tetragonal Mn4Fe in I4/m by r2SCAN meta-GGA -> maximum local magnetic moment 3.36 Bohr magnetons, saturation magnetization 0.00 T, spin polarization ratio at the Fermi energy (absolute value) 0.00 %, energy gain of the FM state over the most stable alternative spin configuration -193 meV per magnetic atom
triclinic BiTi2O6 in P-1 by r²SCAN+rVV10 -> density ρ 6.34 g/cm^3, E_compound − E_competing phases 33 meV per atom, cohesive energy per atom 5.90 eV atom⁻¹
cubic FePtAl2 in Fm-3m by r2SCAN meta-GGA -> density ρ 9.59 g/cm^3, E_compound − E_competing phases 75 meV per atom, cohesive energy per atom 5.07 eV atom⁻¹, D(EF) 0.32 per eV per atom
(331) cubic ZrTiMn4 surface in F-43m by DFT (PBEsol) -> specific surface energy 3.05 J m⁻²